DFT results

ScTaO₄ (space group Cmmm), in the YTaO₄ lattice / PBEsol / lowest q = 0 optical phonon frequency ν_opt (minus sign if imaginary) -136.1 cm⁻¹
Ti₃Ir₃GeSi₂ (space group P6̄) / MACE-MPA-0 (machine-learned potential) / lowest q = 0 optical phonon frequency ν_opt (minus sign if imaginary) 68.08 cm⁻¹